DFT results

Y2O2Se (yttrium oxyselenide) (#164), -3% uniaxial deformation along [11-20], cell otherwise fixed
functional: PBEsol
strain energy Es: 10.29 meV/atom
σ (uniaxial, tension positive): -6.511 GPa

Ru3FeSi4 (#229)
functional: PBEsol
Voigt–Reuss–Hill shear modulus: 116.9 GPa
Young's modulus (Voigt–Reuss–Hill average): 306.5 GPa
maximum phonon frequency at Γ (simulation cell): 361.9 cm⁻¹
mixing enthalpy with respect to Pm-3m FeSi and Pm-3m RuSi: 46.30 meV/atom
Poisson's ratio νH in the Hill approximation: 0.311
longitudinal wave speed cL in a polycrystal: 7.205 km s⁻¹

InBSb2 (P-4m2), -2% uniaxial strain along [100]
functional: vdW-DF-cx
density of electronic states g(E) within roughly 0.2 eV on either side of the Fermi level: 0.124 states/eV per atom
strain energy Es: 2.191 meV/atom
σ (uniaxial, tension positive): -1.281 GPa

ordered Sc0.75Al0.25N (#221)
functional: PBEsol
lowest optical-branch frequency at the BZ center (negative for an imaginary mode): 54.42 cm⁻¹

ilmenite-type sodium manganese trichloride, (11-20)-plane biaxial strain: +3%, cell clamped out of plane
functional: HSE06
theoretical Eg: 5.0 eV

BeMgCd2Te4 (P-42m), +1.6% biaxial strain in the (001) plane, other dimensions held
functional: PBEsol
remark: without LO-TO splitting
highest-frequency Γ mode without LO–TO splitting: 388 cm⁻¹

AlIn2BAs4 (#38), under biaxial strain of +2.25% in the (001) plane
functional: MACE-MPA-0+D3(BJ) (machine-learned potential)
atomic volume: 24 Å³/atom

ilmenite-type calcium metaplumbate (#148)
functional: r2SCAN
density ρ: 6.783 g/cc
mean nearest-neighbour distance: 2.183 Å
a-axis lattice constant: 5.711 Å
cell length c: 15.36 Å
average of the 6 shortest interatomic distances from the Ca site: 2.373 Å